Calculated properties

We ran DFT (r2SCAN) on TlZnDy [P63/mmc, no. 194] and found that its ε2 at 3 eV excluding the intraband (Drude) term is 14 and its ε2 at 5 eV excluding the intraband (Drude) term is 8.2.
We ran DFT (r2SCAN) on PdMgAgF6 [C2/c, no. 15] and found that its average Bader charge of Ag is 0.93 e, its average Bader charge of Mg is 1.79 e, its average Bader charge of Pd is 1.55 e and its average Bader charge of F is -0.71 e.